MoTaSe4, two-dimensional structure, uniaxial strain of -3% in the sheet plane, transverse to the shortest primitive vector by PBE -> work function 5.38 eV